Simulation summary

HSE06 hybrid DFT gives P substituting for Zn (site 1 of 2) in Zn3V2O8 (space group Cmce) (1 in 6) (remark: doubtful: it includes the strain energy of another functional's geometry) a substitution energy of 1.72 eV. PET-OMat-S (machine-learned potential) predicts that a Ta dopant on a Mn site in Ge2MnSe4 (space group R-3m) (1 in 4) (remark: doubtful: it includes the strain energy of another functional's geometry) has a substitution energy of -0.23 eV. DFT (PBEsol) predicts that a S dopant on an O site in strontium indium oxide SrIn2O4 (space group Fd-3m) (1 in 16) has a substitution energy of 2.05 eV. r2SCAN meta-GGA predicts that an In dopant on a Pt site (next to 5 Se and 1 Te) in Pt2Se3Te (space group C2/m) (1 in 12) (remark: doubtful: it includes the strain energy of another functional's geometry) has a substitution energy of -0.37 eV. PET-MAD-S 1.6 (machine-learned potential) predicts that a S dopant on a P site (site 6 of 6) in In4Ga3P6As (space group Imm2) (1 in 12) has a substitution energy of -0.16 eV. HSE06 hybrid DFT predicts that a Mn dopant on an Al site in MoSi2-type Au2Al (1 in 9) has a substitution energy of -0.07 eV. r2SCAN+SOC gives a Tl dopant on an In site in intermetallic PdZnIn4 (space group P4/mmm) (1 in 16) (remark: doubtful: it includes the strain energy of another functional's geometry) a substitution energy of 0.50 eV. HSE06 hybrid DFT predicts that Ni substituting for Nb in A15 Nb3Ge (space group Pm-3n) (1 in 24) has a substitution energy of -0.01 eV. r2SCAN+rVV10 gives an Au dopant on a Mg site in CaMgS2O8 (space group P-3m1) (1 in 6) (remark: doubtful: it includes the strain energy of another functional's geometry) a substitution energy of 9.25 eV. r2SCAN+rVV10 gives a Ti dopant on a vanadium site in hafnium vanadium fluoride HfVF6 (space group Fm-3m) (1 in 4) a substitution energy of 0.02 eV. r2SCAN meta-GGA predicts that a Se dopant on an As site (site 2 of 2) in In5P2As3 (space group F222) (1 in 9) has a substitution energy of 0.29 eV. PET-OMat-S (machine-learned potential) predicts that a Cs dopant on a K site in KHO (space group P21/c) (1 in 24) (remark: doubtful: the cells may differ in a second way, such as a distortion that only some of them made, so their differences needn't come from the stated change) has a substitution energy of 0.38 eV. r2SCAN meta-GGA predicts that Pt substituting for Cu in AuCu2InSn4 (space group P-3m1) (1 in 8) has a substitution energy of -1.31 eV. r2SCAN meta-GGA predicts that a Co dopant on a Pt site in hafnium ruthenium platinum silicide HfRuPtSi2 (space group I-4m2) (1 in 5) has a substitution energy of 0.39 eV. r2SCAN meta-GGA predicts that a Zn dopant on a Hg site in HgGeF6 (space group R-3) (1 in 4) has a substitution energy of -2.71 eV. vdW-DF3-opt2 gives Ga substituting for B in CaPdNi3B (space group P6/mmm) (1 in 6) (remark: doubtful: it includes the strain energy of another functional's geometry) a substitution energy of 1.47 eV. r2SCAN meta-GGA predicts that a Si dopant on an As site (site 2 of 2) in In6PAs2Sb3 (space group P3m1) (1 in 6) has a substitution energy of 1.51 eV. DFT (PBEsol) gives a Li dopant on a vanadium site in alpha-V2O5 (space group Pmmn) (1 in 8) a substitution energy of 6.11 eV. r2SCAN+rVV10 predicts that a Pb dopant on an In site in InAl3PAs3 (space group Pmm2) (1 in 4) has a substitution energy of 1.69 eV. DFT (PBEsol) gives a P dopant on a Sb site in KB2SbO6 (space group R-3) (1 in 4) (remark: doubtful: two programs disagree under PBEsol) a substitution energy of -0.97 eV. r2SCAN meta-GGA gives a N dopant on an O site in niobium oxide Nb6O (space group C2/m) (1 in 4) a substitution energy of 1.44 eV. DFT-LDA gives Br substituting for Se in HfPtS2Se2 (space group P-3m1) (1 in 8) (remark: doubtful: it includes the strain energy of another functional's geometry) a substitution energy of 0.27 eV. r2SCAN meta-GGA gives a Zn dopant on an Al site (5-fold site) in intermetallic YAg2Al2 (space group Cmme) (1 in 12) a substitution energy of 0.38 eV. MS-PBEl predicts that a Sn dopant on a Se site in 1T-TiSe2 (1 in 18) (remark: doubtful: it includes the strain energy of another functional's geometry) has a substitution energy of 2.25 eV. HSE06 hybrid DFT gives a Nb dopant on a Hf site in intermetallic Be2Hf (space group P6/mmm) (1 in 12) a substitution energy of -0.12 eV. DFT (PBEsol) gives a Nb dopant on a Ti site in intermetallic TiMoAuAl (space group Pmmm) (1 in 8) a substitution energy of 0.54 eV. DFT (PBEsol) gives an Ag dopant on a Si site in Heusler MnCo2Si (space group Fm-3m) (1 in 8) a substitution energy of 3.03 eV. DFT-LDA predicts that a Sn dopant on a Sb site in Sc2AsSb (space group R-3m) (1 in 7) (remark: doubtful: it includes the strain energy of another functional's geometry) has a substitution energy of 1.10 eV. r2SCAN meta-GGA predicts that an Al dopant on a Ni site (8-fold site) in hafnium iridium nickel silicide Hf2IrNi3Si4 (space group P-4m2) (1 in 12) has a substitution energy of 0.74 eV. DFT (PBEsol) gives an Al dopant on an In site (site 2 of 2) in indium gallium antimonide InGaSb2 (space group Pmn21) (1 in 8) a substitution energy of -0.06 eV. r2SCAN meta-GGA predicts that a Cd dopant on a Pd site (site 2 of 3) in vysotskite (PdS) (1 in 16) has a substitution energy of 0.04 eV. SOGGA gives Sb at a substitutional site in Te (space group Pm-3m) (1 in 64) (remark: doubtful) a substitution energy of -0.12 eV.